r²SCAN with semicore states run on amorphous indium gallium oxide with an atomic In:Ga ratio of 1:1, O atom (bonded to 2 In and 1 Ga at 1.81 to 2.13 Å), defect-free, quenched sample 8 (remark: such values missed their lab check; a learned potential made the glass) finished: ¹⁷O C_Q = 5.73 MHz
r²SCAN run on amorphous Ga2O3, O atom (bonded to 3 Ga; 3.00 Å from the defect) at interstitial H (charge +1; as a hydroxyl; nearest metals Ga at 2.3 Å, Ga at 2.4 Å, Ga at 2.7 Å, Ga at 2.7 Å and Ga at 3.0 Å) (remark: such values missed their lab check; a learned potential made the glass) finished: ¹⁷O C_Q = 4.44 MHz, electric-field-gradient (EFG) asymmetry η = 0.75